DFT results

LiPdIn2 (Fm-3m)
functional: r2SCAN
bulk modulus B: 80 GPa